We ran PBEsol on orthorhombic Cr$_2$WMoN$_4$ (Pmm2) (-0.75% biaxial strain in the (001) plane) and found that its electronic density of states near the Fermi level (within about 0.2 eV) is 0.645 states/eV per atom, its spin polarization P close to the Fermi level is 11.79 %, its largest atomic spin magnetic moment is 0.804 μB, its strain-induced change in total energy is 2.696 meV atom⁻¹ and its mean in-plane stress (negative in compression) is -6.187 GPa.